{"formula": "Zr3IrN", "sg": "Cmcm", "case": "neutral Zr antisite on the Ir site, 30-atom cell, chemical potentials of the pure elements", "xc": "PET-MAD-S 1.6 (machine-learned potential)", "E_form [eV]": 3.3}